Relaxed structures from a DFT study of the reaction Ca* + NbF5(g) → [1 Nb in Ca's place, with 3 F adsorbed]* + CaF2(g) at a top Ca atom (originally bonded to 5 O) on bare CaO(100)

They can include metastable forms and reference structures, such as a clean host or a free molecule. Learned potentials proposed many of the starting structures, and made any amorphous part.

A slab (Ca47F3NbO48), relaxed in r2SCAN+rVV10 with the first 24 atoms held:
99
Lattice="12.1866 0 0 4.6871 11.2492 0 0 0 27.5" pbc="T T F"
O 0 0.001 6.023
Ca 9.844 0.47 6
O 7.499 0.938 6.024
Ca 5.157 1.407 6
O 2.812 1.876 6.024
Ca 12.656 2.345 6
O 10.311 2.813 6.023
Ca 7.969 3.282 6
O 5.623 3.75 6.023
Ca 3.282 4.218 6.001
O 13.123 4.688 6.023
Ca 10.781 5.157 6.001
O 8.436 5.625 6.024
Ca 6.093 6.094 6
O 3.749 6.563 6.024
Ca 13.593 7.032 6
O 11.249 7.5 6.023
Ca 8.906 7.969 6
O 6.562 8.437 6.024
Ca 4.219 8.906 6.001
O 14.061 9.375 6.024
Ca 11.718 9.844 6
O 9.374 10.313 6.023
Ca 7.031 10.781 6
O 5.156 1.399 8.336
O 12.648 2.343 8.35
O 7.981 3.3 8.347
Ca 5.613 3.743 8.347
O 3.274 4.222 8.336
O 10.768 5.163 8.344
Ca 8.438 5.626 8.332
O 6.115 6.098 8.347
O 8.906 7.956 8.344
O 9.836 0.468 8.357
Ca 7.493 0.938 8.37
Ca 2.812 1.875 8.371
Ca 10.312 2.8 8.365
Ca 13.142 4.682 8.365
Ca 3.747 6.557 8.37
O 13.599 7.03 8.358
Ca 11.269 7.513 8.364
Ca 6.55 8.443 8.365
O 4.214 8.9 8.358
Ca 14.065 9.377 8.378
O 11.719 9.851 8.358
Ca 9.375 10.331 8.364
O 7.026 10.775 8.35
Ca 16.865 11.244 8.377
Ca 7.923 3.267 10.725
O 5.65 3.767 10.66
Ca 10.817 5.152 10.691
Ca 6.062 6.058 10.725
Ca 8.915 8.004 10.691
Ca 9.813 0.476 10.791
O 7.491 0.969 10.8
Ca 5.161 1.46 10.789
O 2.787 1.859 10.752
Ca 12.65 2.334 10.756
O 10.299 2.82 10.771
Ca 3.332 4.204 10.789
O 13.102 4.689 10.773
O 3.775 6.544 10.8
Ca 13.619 7.022 10.78
O 11.262 7.509 10.76
O 6.563 8.424 10.771
Ca 4.213 8.877 10.791
O 14.056 9.372 10.801
Ca 11.719 9.872 10.78
O 9.367 10.292 10.772
Ca 7.019 10.781 10.756
O 16.86 11.241 10.79
O 8.491 5.661 10.895
O 8.135 3.749 12.943
O 6.588 6.068 12.943
O 5.051 1.322 13.034
O 3.163 4.156 13.035
O 10.522 5.25 12.972
Nb 8.479 5.653 13.001
O 8.892 7.696 12.972
O 9.804 0.489 13.114
Ca 2.817 1.879 13.117
O 12.584 2.358 13.092
Ca 10.293 2.798 13.139
Ca 13.152 4.646 13.11
O 13.546 6.997 13.12
Ca 11.264 7.511 13.122
Ca 6.541 8.425 13.138
O 4.222 8.864 13.115
O 11.668 9.814 13.12
Ca 9.346 10.354 13.11
O 7.016 10.71 13.092
Ca 16.859 11.241 13.141
Ca 14.058 9.374 13.151
Ca 7.388 0.909 13.343
Ca 3.68 6.473 13.342
Ca 5.686 3.794 13.806
F 6.884 2.305 14.943
F 4.772 5.471 14.944
F 8.569 5.713 14.929

A slab (Ca47F3NbO48), relaxed in r2SCAN+rVV10 with the first 24 atoms held:
99
Lattice="12.1866 0 0 4.6871 11.2492 0 0 0 27.5" pbc="T T F"
O 0 0.001 6.023
Ca 9.844 0.47 6
O 7.499 0.938 6.024
Ca 5.157 1.407 6
O 2.812 1.876 6.024
Ca 12.656 2.345 6
O 10.311 2.813 6.023
Ca 7.969 3.282 6
O 5.623 3.75 6.023
Ca 3.282 4.218 6.001
O 13.123 4.688 6.023
Ca 10.781 5.157 6.001
O 8.436 5.625 6.024
Ca 6.093 6.094 6
O 3.749 6.563 6.024
Ca 13.593 7.032 6
O 11.249 7.5 6.023
Ca 8.906 7.969 6
O 6.562 8.437 6.024
Ca 4.219 8.906 6.001
O 14.061 9.375 6.024
Ca 11.718 9.844 6
O 9.374 10.313 6.023
Ca 7.031 10.781 6
O 9.848 0.469 8.331
O 7.967 3.302 8.332
Ca 8.439 5.626 8.335
O 6.103 6.09 8.35
O 8.901 7.955 8.335
O 4.223 8.899 8.345
O 11.719 9.847 8.334
O 7.041 10.782 8.349
Ca 0.008 0.004 8.372
Ca 7.502 0.929 8.36
O 5.156 1.406 8.355
Ca 2.808 1.871 8.383
O 12.657 2.351 8.36
Ca 10.321 2.806 8.365
Ca 5.611 3.737 8.362
O 3.273 4.222 8.358
Ca 13.121 4.684 8.374
O 10.765 5.161 8.364
Ca 3.732 6.566 8.368
O 13.59 7.019 8.355
Ca 11.26 7.507 8.366
Ca 6.558 8.452 8.358
Ca 14.064 9.373 8.367
Ca 9.382 10.325 8.363
Ca 9.845 0.474 10.744
Ca 7.974 3.246 10.684
Ca 6.066 6.101 10.701
Ca 8.93 8.006 10.688
O 14.083 9.345 10.741
O 7.515 0.972 10.759
Ca 5.187 1.387 10.798
O 2.812 1.881 10.803
Ca 12.614 2.34 10.804
O 10.296 2.827 10.754
O 5.611 3.755 10.762
Ca 3.278 4.207 10.759
O 13.099 4.689 10.824
Ca 10.785 5.155 10.759
O 3.751 6.553 10.796
Ca 13.54 7.047 10.79
O 11.227 7.499 10.758
O 6.565 8.434 10.753
Ca 4.225 8.915 10.751
Ca 11.728 9.856 10.766
O 9.387 10.301 10.787
Ca 7.062 10.782 10.779
O 4.721 11.247 10.765
O 8.426 5.626 10.881
O 7.972 3.709 12.88
O 8.748 7.558 12.878
O 9.942 0.377 12.967
Nb 8.413 5.625 13.009
O 6.367 6.036 12.984
O 11.828 9.891 12.998
O 5.198 1.451 13.129
Ca 2.82 1.864 13.148
O 12.641 2.384 13.146
Ca 5.635 3.743 13.135
O 3.295 4.248 13.105
Ca 13.173 4.671 13.147
O 10.369 5.235 13.054
Ca 3.694 6.582 13.12
O 13.568 6.99 13.134
Ca 6.587 8.446 13.13
O 4.273 8.837 13.087
Ca 14.078 9.38 13.106
O 7.076 10.76 13.104
Ca 4.695 11.24 13.128
Ca 7.589 0.88 13.309
Ca 9.459 10.386 13.326
Ca 10.181 2.716 13.378
Ca 11.141 7.657 13.39
F 8.711 1.963 14.857
F 8.319 5.646 14.929
F 10.027 8.929 14.851

A slab (Ca47F3NbO48), relaxed in r2SCAN+rVV10 with the first 24 atoms held:
99
Lattice="12.1866 0 0 4.6871 11.2492 0 0 0 27.5" pbc="T T F"
O 0 0.001 6.023
Ca 9.844 0.47 6
O 7.499 0.938 6.024
Ca 5.157 1.407 6
O 2.812 1.876 6.024
Ca 12.656 2.345 6
O 10.311 2.813 6.023
Ca 7.969 3.282 6
O 5.623 3.75 6.023
Ca 3.282 4.218 6.001
O 13.123 4.688 6.023
Ca 10.781 5.157 6.001
O 8.436 5.625 6.024
Ca 6.093 6.094 6
O 3.749 6.563 6.024
Ca 13.593 7.032 6
O 11.249 7.5 6.023
Ca 8.906 7.969 6
O 6.562 8.437 6.024
Ca 4.219 8.906 6.001
O 14.061 9.375 6.024
Ca 11.718 9.844 6
O 9.374 10.313 6.023
Ca 7.031 10.781 6
O 5.153 1.402 8.332
O 7.975 3.3 8.329
Ca 8.437 5.625 8.333
O 8.899 7.951 8.33
O 11.721 9.849 8.332
Ca 0 0.001 8.377
O 9.845 0.472 8.352
Ca 7.498 0.929 8.359
Ca 2.81 1.873 8.373
O 12.655 2.351 8.354
Ca 10.321 2.807 8.364
Ca 5.612 3.738 8.359
O 3.278 4.224 8.36
Ca 13.136 4.689 8.375
O 10.77 5.162 8.358
O 6.104 6.089 8.358
Ca 3.738 6.562 8.376
O 13.596 7.027 8.361
Ca 11.262 7.513 8.359
Ca 6.553 8.444 8.364
O 4.219 8.9 8.354
Ca 14.064 9.378 8.373
Ca 9.375 10.322 8.359
O 7.029 10.779 8.352
Ca 7.948 3.251 10.679
O 5.638 3.743 10.737
Ca 10.805 5.188 10.731
Ca 6.069 6.062 10.731
O 11.236 7.507 10.739
Ca 8.926 7.999 10.679
O 0 0.001 10.792
Ca 9.821 0.475 10.777
O 7.507 0.972 10.759
Ca 5.165 1.394 10.764
O 2.79 1.881 10.771
Ca 12.65 2.344 10.766
O 10.318 2.829 10.767
Ca 3.324 4.197 10.796
O 13.114 4.701 10.818
O 3.76 6.55 10.818
Ca 13.55 7.054 10.796
O 6.556 8.422 10.767
Ca 4.224 8.907 10.765
O 14.084 9.37 10.771
Ca 11.709 9.857 10.764
O 9.367 10.279 10.759
Ca 7.053 10.776 10.777
O 8.437 5.625 10.878
O 8.11 3.688 12.873
O 8.762 7.563 12.873
O 5.064 1.362 12.995
O 10.439 5.258 13.021
Nb 8.438 5.625 13.005
O 6.433 5.994 13.021
O 11.81 9.889 12.994
Ca 0 0 13.14
O 9.851 0.51 13.102
Ca 2.824 1.861 13.128
O 12.621 2.401 13.104
Ca 10.294 2.809 13.131
O 3.294 4.24 13.141
Ca 13.182 4.69 13.143
Ca 3.693 6.561 13.141
O 13.58 7.011 13.141
Ca 6.58 8.439 13.131
O 4.252 8.85 13.104
Ca 14.051 9.389 13.127
O 7.023 10.741 13.103
Ca 7.46 0.894 13.305
Ca 9.413 10.357 13.305
Ca 5.738 3.597 13.404
Ca 11.137 7.655 13.401
F 6.855 2.328 14.856
F 8.437 5.625 14.928
F 10.019 8.922 14.855

A slab (Ca47F3NbO48), relaxed in r2SCAN+rVV10 with the first 24 atoms held:
99
Lattice="12.1866 0 0 4.6871 11.2492 0 0 0 27.5" pbc="T T F"
O 0 0.001 6.023
Ca 9.844 0.47 6
O 7.499 0.938 6.024
Ca 5.157 1.407 6
O 2.812 1.876 6.024
Ca 12.656 2.345 6
O 10.311 2.813 6.023
Ca 7.969 3.282 6
O 5.623 3.75 6.023
Ca 3.282 4.218 6.001
O 13.123 4.688 6.023
Ca 10.781 5.157 6.001
O 8.436 5.625 6.024
Ca 6.093 6.094 6
O 3.749 6.563 6.024
Ca 13.593 7.032 6
O 11.249 7.5 6.023
Ca 8.906 7.969 6
O 6.562 8.437 6.024
Ca 4.219 8.906 6.001
O 14.061 9.375 6.024
Ca 11.718 9.844 6
O 9.374 10.313 6.023
Ca 7.031 10.781 6
O 5.155 1.4 8.342
O 7.978 3.287 8.336
Ca 5.616 3.74 8.344
O 3.272 4.221 8.339
O 10.781 5.16 8.346
Ca 8.44 5.626 8.342
O 6.1 6.103 8.338
O 8.91 7.971 8.336
O 9.838 0.467 8.36
Ca 7.493 0.947 8.374
Ca 2.813 1.877 8.372
O 12.646 2.341 8.353
Ca 10.307 2.804 8.364
Ca 13.136 4.681 8.368
Ca 3.748 6.554 8.369
O 13.599 7.03 8.361
Ca 11.263 7.51 8.363
Ca 6.556 8.444 8.36
O 4.217 8.899 8.36
Ca 14.066 9.375 8.376
O 11.722 9.848 8.362
Ca 9.376 10.326 8.369
O 7.026 10.776 8.353
Ca 16.867 11.244 8.376
Ca 7.928 3.323 10.739
O 5.64 3.775 10.661
Ca 10.772 5.158 10.69
O 8.47 5.662 10.748
Ca 6.106 6.05 10.684
Ca 8.904 7.955 10.702
Ca 7.028 10.782 10.747
Ca 9.813 0.474 10.775
O 7.495 0.967 10.811
Ca 5.172 1.471 10.792
O 2.789 1.86 10.76
Ca 12.646 2.341 10.753
O 10.299 2.818 10.793
Ca 3.334 4.205 10.793
O 13.082 4.691 10.779
O 3.786 6.537 10.814
Ca 13.619 7.011 10.773
O 11.269 7.505 10.78
O 6.561 8.425 10.791
Ca 4.221 8.868 10.787
O 14.061 9.366 10.802
Ca 11.717 9.869 10.764
O 9.37 10.295 10.786
O 16.863 11.24 10.791
F 6.477 6.145 12.912
O 8.092 3.795 12.953
O 3.119 4.156 13.039
O 8.881 7.688 12.991
O 9.812 0.471 13.108
O 5.065 1.353 13.056
Ca 2.81 1.891 13.114
O 12.565 2.349 13.096
Ca 10.278 2.747 13.14
Ca 13.128 4.642 13.114
O 10.582 5.242 13.073
O 13.553 7.002 13.123
Ca 11.309 7.559 13.118
Ca 6.546 8.476 13.145
O 4.239 8.859 13.119
Ca 14.09 9.363 13.141
O 11.676 9.816 13.116
Ca 9.352 10.372 13.106
O 7.021 10.719 13.095
Ca 16.864 11.244 13.131
Ca 7.42 0.862 13.317
Nb 8.666 5.649 13.272
Ca 3.671 6.439 13.328
Ca 5.762 3.664 13.864
F 4.869 5.43 14.861
F 6.97 2.192 14.98
O 8.428 5.722 14.983
